First-principles data

According to r²SCAN, Mg-doped Rh Σ5 (210)[001] symmetric tilt grain boundary (fcc) (Rh-site substitution, d = 2.8 Å from the GB plane, GB area per solute 0.81 nm²) (remark: this method missed its lab check) has a segregation energy from a substitutional site in bulk Rh (negative if bound) of -0.09 eV.